Computed values

Formula & Symmetry & Method & Result \\
\hline
Sc2NiB6 & Pbam & r²SCAN & 400–700 nm absorption cross section per volume of a sphere in water in the small-particle limit 15 μm²/μm³; 700–1350 nm absorption cross section per volume of a sphere in water in the small-particle limit 7.5 μm²/μm³ \\
Ti2Co & Fd-3m & r²SCAN & closest Ti–Co contact distance 2.47 Å \\
Ba12Pd6Ag & Im-3 & r²SCAN & atomic volume 40 Å³/atom \\
Ca2Mg6Ge3 & P-62m & r²SCAN & imaginary dielectric function ε2 (interband only) at 3 eV 19; imaginary dielectric function ε2 (interband only) at 5 eV 3.9 \\